Calculated properties

Compound	Space group	Case	Functional	Remark	Result
Si(100)-(2×1), with one NH2 and one H on each dimer, and every NH2 on the same side of the row	-	band of the scissor of NH2 bonded to Si (2 modes per cell) at the reacting site before the step N-H* + Hf(NEtMe)4 → N-Hf(NEtMe)3* + HNEtMe, 1.2 nm² cell	GGA-PBEsol	-	mean harmonic wavenumber weighted by IR intensity 1502 cm⁻¹
cubic Y2O3	Ia-3, no. 206	Si_{Y}–Vac_{O} pair, charge -3, on the Y site with 6 O at 2.25 to 2.33 Å, atom: O with 1 Si at 1.77 Å and 3 Y at 2.23 to 2.35 Å, 1.8 Å from the defect	r2SCAN ΔSCF	such values missed their lab check	O 1s XPS chemical shift relative to the defect-free host -0.23 eV; initial-state component of the oxygen 1s XPS chemical shift, referenced to the defect-free host -0.15 eV; screening contribution to the O 1s binding-energy shift with respect to the pristine crystal -0.08 eV
gaseous YH2(NH2)	-	name: amidodihydridoyttrium	binary-encounter-Bethe (BEB) theory on G0W0 levels//ωB97X-D3(BJ)	not checked against measurements	total ionization cross section at an incident electron energy of 70 eV 9.25 Å²; total ionization cross section at an incident electron energy of 100 eV 8.72 Å²; total ionization cross section at an incident electron energy of 200 eV 6.68 Å²; total ionization cross section at an incident electron energy of 500 eV 3.83 Å²; total ionization cross section at an incident electron energy of 1000 eV 2.30 Å²
wurtzite AlN	-	B_{Al}–B_{Al} pair, charge +1, C1 symmetry, local vibrational mode: the 2nd highest of 2	r²SCAN	-	harmonic wavenumber ν̃ 958 cm⁻¹; ω_harm (¹¹B → ¹⁰B at both defect B atoms) 987 cm⁻¹
polar orthorhombic (Pca21) HfO2 with Si on 3.12% of the cation sites and Ce on 3.12% of the cation sites	-	σ = 0, single SQS configuration, Hf30SiCeO64	HSE06 on r2SCAN+rVV10 geometries	not checked against measurements	calculated E_gap (counting any defect levels) 4.0 eV
interstitial O near the interface of amorphous SiO2 on amorphous InGaZnO4	-	5.7 Å into the amorphous InGaZnO4 from interface 1, bonded to 1 In + 1 O + 1 Zn at charge +2, bonded to 2 Ga + 1 In + 1 Zn at charge -2	HISS	one site in one model; includes a wider rearrangement of the stack; the defect moves or rebonds away from this site; not converged with the cell's size; its depth differs with its charge; the same calculation in HSE06 missed its lab check	spacing of the (q/q−1) and (q+1/q) charge transition levels, U_eff = ε(q/q−1) − ε(q+1/q), at q = -1 -1.26 eV
elementary step *Si(CH3)2(OC(CF3)(CHC(CF3)(O))) → *Si(CH3)(OC(CF3)(CHC(CF3)(O))) + *CH3 over Cu(111)	-	-	harmonic transition-state theory on optB88-vdW//rev-vdW-DF2	the same calculation in rev-vdW-DF2 missed its lab check on barriers	log10 of the rate constant of the forward reaction in s⁻¹ at 200 °C 1.3; log10 of the rate constant of the forward reaction in s⁻¹ at 300 °C 3.3; log10 of the rate constant of the forward reaction in s⁻¹ at 400 °C 4.8; log10 of the backward rate constant in site⁻¹ s⁻¹ at 300 °C and unit coverages 10.2
amorphous In-Ga oxide (In:Ga = 1:5)	-	O atom (neighbours Ga at 1.77 Å (which has 4 O), Ga at 1.80 Å (4 O); 2.2 Å from the defect) at an O vacancy (charge +2; the missing O was bonded to 1 In and 2 Ga; nearest metals Ga at 2.0 Å, In at 2.4 Å, Ga at 2.5 Å, Ga at 3.4 Å and Ga at 3.7 Å), 1 eV broadening, energy scale calibrated to ZnO's measured peak	r2SCAN with a full core hole	such values missed their lab check; a learned potential made the glass; the structure isn't a minimum in HSE06; includes a lasting rearrangement of the glass	photon energy at which the O K-edge absorption cross section first reaches 0.25 Mb 531.30 eV; center of mass of the O K-edge XAS spectrum between 528 and 548 eV 538.56 eV; position of the 1st of 4 absorption peaks at the O K edge 533.2 eV; hν at the 2nd of 4 O K-edge absorption maxima 536.1 eV; position of the 3rd of 4 oxygen K-edge X-ray absorption peaks 541.6 eV; photon energy of the 4th of 4 absorption maxima at the oxygen K edge 543.9 eV
hydroxylated α-Al2O3(0001) (15.3 bridging OH/nm²)	-	band of the antisymmetric Si-C stretch of CH3 bonded to Si (mixed with the Al-O stretch of OH bonded to two Al; rock of CH3 bonded to Si; 2 modes per cell) at the reacting site before the step O-SiMe3* + TiCl4 → O-TiCl3* + SiMe3Cl (earlier: SiMe3(NMe2) binds at O-H and loses NMe2 as HNMe2), 1.4 nm² surface cell	GGA-PBEsol	-	mean internuclear distance r of the bonds taking part in the stretch 1.886 angstrom
reactant complex of the gas-phase protolysis SiH(N(CH3)2)3 + HCl → SiHCl(N(CH3)2)2 + HN(CH3)2	-	multiplicity = 1	ωB97X-D3(BJ)	-	Si-N internuclear distance for the bond broken in going from reactants to products 1.82 angstrom; MBO of the Si–N bond that breaks in the reaction 0.86; H-Cl internuclear distance for the bond broken in going from reactants to products 1.71 angstrom; MBO of the H–Cl bond that breaks in the reaction 0.52; silicon–chlorine distance for the bond that the reaction forms 3.97 angstrom; silicon-chlorine bond order from Mayer analysis for the bond that the reaction forms 0.04
reaction Cu(dmap)2* + H* → Cu(dmap)* + Hdmap* on Al/Cu-terminated η2-CuAl(001) (axes b < c < a)	-	Hdmap: 1-dimethylamino-2-propanol, dmap: 1-dimethylamino-2-propoxide	optB88-vdW//rev-vdW-DF2	this method puts whole depositions too far uphill	ΔE_rxn (species adsorbed separately) 0.58 eV
W_Zn-doped Zn2SnO4 (P4122) at 12.5% site fraction, 3.1×10²¹ W/cm³	-	charge-neutral periodic doping, site bonded to 6 oxygen atoms, cell fixed to the undoped r2SCAN lattice, dopant site symmetry 2, no spin-orbit interaction	HSE06 on r2SCAN geometries	not checked against measurements	εF − εc for rigid undoped-host bands at matched electron concentration 1.938 eV; Fermi-level density of states N(EF) for the same number of electrons in rigid host bands 3.4e+21 per eV per cm³
InGaZnO4	P2/m, no. 10	Al_{Zn}–Vac_{In} pair, with an ordered cation distribution, In sublattice site surrounded by 6 O at 2.19 Å on average, net spin moment 1 μB when the charge is -1 and 0 μB when it is -2	DD-r2SCAN	such barriers missed their lab check, and real ones can be far lower	classical thermal barrier for electron capture from the 1D configuration-coordinate model, starting charge state -1 0.12 eV; Marcus barrier for conduction-band electron capture by the -1 charge state 0.15 eV; Marcus barrier for hole capture in charge state -2 0.11 eV
Ta2C	P-3m1, no. 164	F bound to the Ta vacancy	RPBE on rescaled r2SCAN geometries	not checked against measurements	log₁₀ cv for 50% F trapping at 100 °C (cv in vacancies per host atom) -40.1; log₁₀ cv for 50% F trapping at 400 °C (cv in vacancies per host atom) -22.6; log₁₀ cv for 50% F trapping at 800 °C (cv in vacancies per host atom) -14.4
MoN	Pnma, no. 62	vacancy-mediated migration of Hf, substituting for Mo, with an Mo vacancy partner, cell setting b < c < a	optB86b-vdW on r2SCAN geometries	not checked against measurements; the perfect host can distort, which makes this less sure; a structure wasn't relaxed in its final electronic state; activation energies built on it missed their lab check	Em along [010] 3.18 eV; upper bound on Em for in-plane migration in (100) 3.36 eV; upper bound on the 3D migration barrier 3.38 eV; maximum saddle-point energy of the dopant-moving jumps, with the lowest dopant–vacancy pair as zero 2.87 eV
reaction Ru(CH2CHCH2)2(cod)* → Ru(cyclo[CCH2CH2CHCHCH2CH2CH])(CH2CHCH2)2* + H* on Ru(0001) precovered with 10.1 H per nm²	-	1.59 nm² cell, cod: 1,5-cyclooctadiene	harmonic transition-state theory on rev-vdW-DF2	this method missed its lab check on clean surfaces' barriers; the search may have missed a lower arrangement of the layer; may be too fast, as any rise to the separated fragments isn't counted	log10 of the rate constant of the forward reaction in s⁻¹ at 200 °C 2.1; log10 of the rate constant of the forward reaction in s⁻¹ at 300 °C 3.9; log10 of the rate constant of the forward reaction in s⁻¹ at 400 °C 5.2
a-In-Ga-O (cation ratio In:Ga = 3:1)	-	In atom (bonded to 5 O; 3.56 Å from the defect) at interstitial H (charge +1; as a hydroxyl; nearest metals In at 2.4 Å, In at 2.6 Å, In at 2.6 Å, In at 2.8 Å and In at 2.9 Å)	LAK on r2SCAN geometries	such values missed their lab check, which had only other elements; a learned potential made the glass	quadrupole coupling constant C_Q of ¹¹⁵In -254 MHz
HfZrO4	Pc	Ta on Hf's site next to interstitial H, net spin 1 μB at charge +1 and 0 μB at charge 0, in a metastable form at charge +1	DD-r2SCAN	one charge is never the lowest (negative U); a lower electronic state was found; such values missed their lab check	E_opt (vertical), electron photoionization to the conduction band from charge 0 5.40 eV
monoclinic HfO2	-	Ca_{Hf}–W_{Hf} pair, charge -1, spin 1/2, about C1 symmetry, nucleus: O with 1 W at 1.91 Å, 1 Hf at 2.03 Å and 1 Ca at 2.22 Å, 1.91 Å from the atom with the most spin	HSE	the sign means little, as η is near 1	¹⁷O CQ 3.05 MHz; η 0.98
amorphous phase of In-Ga-Zn-O with 1:1:2 cation stoichiometry	-	Ga atom (with a share of the trapped electrons; neighbours O at 1.87, 1.93 and 1.93 Å; nearest metal Zn at 2.58 Å; 1.62 Å from the defect) at an O vacancy (charge 0; the missing O was bonded to 1 Ga and 2 Zn; nearest metals Zn at 1.6 Å, Ga at 1.6 Å, Zn at 2.1 Å, Zn at 3.3 Å and Ga at 3.3 Å)	r²SCAN	a learned potential made the glass; includes a lasting rearrangement of the glass	number of s electrons gained within the atom's sphere on introducing the defect 0.10
clean anatase TiO2(101)	-	C atom (bonded to 3 H and Al; C-Al 1.97 Å) of intact adsorbed AlMe2Cl, coverage 0.86 × 10¹⁴ cm⁻²	PBEsol ΔSCF on r2SCAN+rVV10 geometries	its lab check passed, but had no case like this	C 1s core ionization energy (relative to the vacuum level of the surface with no adsorbate, calibrated using one experimental peak) 288.37 eV
gas-phase loss of THF from YCl3(thf)	-	thf: tetrahydrofuran	ωB97M-V//ωB97X-D3(BJ)	not checked against measurements	BDE(0 K) 1.60 eV
thermal ALD of Mo5Si3 on Si-terminated Mo5Si3(110) using Mo(CO)6 and then Si2H6	-	doses: 10 Pa for 2 s then 100 Pa for 10 s, with 5 s purges	a mean-field microkinetic model on RPBE//rev-vdW-DF2 (worse than guessing on published processes)	this model missed its lab check; growth from the precursor alone may be false; the model has no sink for the precursor's carbon, so any that stays limits growth; no growth of Mo5Si3; that may be false, as this functional puts deposition too far uphill	net per-cycle Mo growth at 400 °C 0.00 atoms/nm²; net per-cycle Si growth at 400 °C 0.00 atoms/nm²
Si–Si bond oxidation in SiH(SiH3)(OH)-SiH3 (Si cluster model) by aqueous ClO⁻	-	3 further explicit waters, etchant at 1 mol/L, a second alternative to the lowest path found, multistep oxidation	LC-ωPBE-D3(BJ)/SMD//B3LYP-D4	this method missed its lab check; only the oxidant's O transfer was searched, and its Cl transfer may be much faster	Δ‡G at 25 °C (greatest increase from the reactants or any preceding local minimum) 70.7 kJ mol⁻¹
2H-phase WS2 (P63/mmc) with 4.17% Ti-for-W substitution (dopant concentration 7.7×10²⁰ cm⁻³)	-	bulk layered material, ordered neutral dopants, lattice constants fixed at pristine r2SCAN+rVV10 values, SOC neglected	LAK on r2SCAN+rVV10 geometries	not checked against measurements; its carriers just fill a band of the ordered array, and might be free in a random alloy	Ec(0.25 of K→H) − E_CBM in the undoped host 0.163 eV; variation with doping of Ec − E_CBM for the valley at 0.25 of the way from K to H 0.011 eV
surface reaction CHC(O)CHCC* + O* ⟶ CCCHC(C)O* + OH* on the Rh(100) slab	-	-	r2SCAN+rVV10//rev-vdW-DF2	not checked against measurements	ΔE_rxn (species adsorbed separately) 0.02 eV
amorphous phase of In-Ga-Zn-O with 1:2:1 cation stoichiometry	-	O atom (bonded to 1 Ga and 3 Zn at 1.90 to 2.06 Å), non-defective cell, melt-quench realization 7	r²SCAN	such values missed their lab check; a learned potential made the glass	¹⁷O C_Q 2.28 MHz; quadrupole asymmetry parameter η 0.70
amorphous Si36O75H6 cell representing SiO2 with one OH per six silicon atoms	-	reaction Si-OH + HBr → Si-Br + H2O of one molecule with one Si-OH bond, at one 1.61 Å bond in a linkage with Si–O–H angle 125°, chosen for a low saddle-point energy, nearest neighbours 4 O for the attacked Si and 1 H plus 1 Si for the leaving O	r2SCAN+rVV10	this method missed its lab check on reaction energies; the glass is a bond-switching model	E(reacted glass) + E(gas-phase by-product) − E(pristine glass) − E(gas-phase reactant) 0.57 eV
amorphous Si2N2O	-	reaction Si-O + CH3OH → Si-OCH3 + H-O of one molecule with one Si-O bond, at one 1.64 Å bond picked as typical, with the attacked Si bonded to 1 O and 3 N, and the leaving O to 2 Si at an angle of 128° to the bond, at the transition state	r2SCAN+rVV10	a learned potential made the glass; the attacked bond doesn't fully break	imaginary vibrational frequency with the remaining glass atoms frozen 682 cm⁻¹; distance between the attacked Si and the leaving O 1.88 angstrom; interatomic distance from the attacked Si center to the O of the reacting molecule 1.89 angstrom; distance between the O of the molecule and the transferred H 1.45 angstrom; distance d(O–H) between the leaving and transferred atoms 1.03 angstrom
amorphous phase of In-Ga-Zn-O with 3:2:1 cation stoichiometry	-	102 O atoms, non-defective cell, melt-quench realization 5	r²SCAN	such values missed their lab check; a learned potential made the glass	avg. ¹⁷O QCC magnitude (C_Q, all sites) 3.61 MHz; site-averaged magnitude of the ¹⁷O NMR quadrupolar coupling C_Q (48 sites with 3 metal atoms in the first coordination shell) 4.78 MHz; site-averaged magnitude of the ¹⁷O NMR quadrupolar coupling C_Q (51 sites with 4 metal atoms in the first coordination shell) 2.58 MHz; site-averaged magnitude of the ¹⁷O NMR quadrupolar coupling C_Q (3 sites with 5 metal atoms in the first coordination shell) 2.46 MHz
single H substituting for one O in amorphous In–W oxide of composition In:W = 14:1	-	-	HISS	a learned potential made the glass; not checked against measurements; only 4 of 12 sites gave a value; in r2SCAN it would probably ionise first at some sites	standard deviation over sites of the lowest single-hop barrier (charge +1, the O about the H rearrange) 0.20 eV
hydroxylated hexagonal La2O3(0001) with a surface OH concentration of 10.0 × 10¹⁴ cm⁻²	-	Hf atom (in C7H12HfNO; bonded to O, N and 5 C, and to 3 O of the surface) of the adsorbed product of the step O-Hf(C5H5)(NMe2)2* + H2O → O-Hf(C5H5)(NMe2)(OH)* + HNMe2 (earlier: HfCp(NMe2)3 binds at O-H and loses NMe2 as HNMe2), coverage 0.83 × 10¹⁴ cm⁻²	PBEsol ΔSCF on r2SCAN+rVV10 geometries	not checked against measurements; one of several forms of this termination; the surface is metastable, as it has a lower form; the product may have lower forms; a little less sure, as it converged slowly; less sure for a transition metal in a compound	ΔBE(Hf 4f7/2) relative to Hf bonded to 3 N and 5 C in HfCp(NMe2)3(g) -0.75 eV